orthorhombic Ta2NbSi (Ama2) by r²SCAN+D3(BJ)-ATM+SOC => N(E) within ~0.4 eV of EF 0.900 states/eV per atom